formula & space group & case & theory & remark & result \\
\hline
NiSi (nickel monosilicide) & Pnma, #62 & brittle cleavage parallel to the (010) crystallographic plane, MnP-type, b < a < c, cleaved between atomic layers 1.67 Å apart, both faces terminated by Ni and Si & r2SCAN meta-GGA & - & unrelaxed separation energy at an opening displacement of 0.15 Å 0.125 J/m²; unrelaxed separation energy at an opening displacement of 0.3 Å 0.446 J/m²; unrelaxed separation energy at an opening displacement of 0.45 Å 0.874 J/m²; unrelaxed separation energy at an opening displacement of 0.6 Å 1.341 J/m²; unrelaxed separation energy at an opening displacement of 0.8 Å 1.951 J/m²; unrelaxed separation energy at an opening displacement of 1.05 Å 2.609 J/m² \\
amorphous InGaZnO$_4$ (a-InGaZnO$_4$) & - & In atom (neighbours O at 2.09, 2.17, 2.25, 2.26 and 2.50 Å; nearest metal Zn at 3.22 Å; 2.15 Å from the defect) with the most spin in its sphere at an O vacancy holding one H (charge 0; as H on metal; the missing O was bonded to 2 In, 1 Ga and 1 Zn; nearest metals In at 1.9 Å, In at 2.1 Å, Zn at 2.2 Å, Ga at 3.3 Å and Ga at 3.4 Å) & r2SCAN meta-GGA & not checked against measurements; a learned potential made the glass; it may ionize in a larger cell; this method's Ga and In couplings were 30 to 70% too small in two measured radicals; the isotropic part lacks core polarization; this form is never the stable one in HSE06 & isotropic hyperfine parameter a for In-115 3571 MHz; principal ¹¹⁵In hyperfine coupling constant of least magnitude 3493 MHz; second-strongest principal hyperfine coupling to the indium-115 nucleus 3494 MHz; ¹¹⁵In HFCC (largest-magnitude principal component) 3725 MHz \\